Simulation summary

Q: What does LAK on r²SCAN geometries give for an O atom (bonded to 1 In, 1 Ga and 2 Zn; 2.76 Å from the defect) at interstitial H (charge -1; as H on metal; nearest metals Zn at 1.8 Å, Ga at 1.8 Å, In at 2.1 Å, In at 2.7 Å and Zn at 3.1 Å) in amorphous-phase InGaZnO4 (remark: such values missed their lab check; a learned potential made the glass; usually not the lowest form at this charge)?
A: The nuclear quadrupole coupling constant C_Q of ¹⁷O is -3.12 MHz.